DFT results

| Formula | Symmetry | Functional | Remark | Residual resistivity per at.% excess La in the dilute limit, with Si vacancies as the compensating defect [μΩ-cm] |
|---|---|---|---|---|
| LaSi2 | I41/amd | PBEsol + defect scattering theory | not checked against measurements | 57.6 |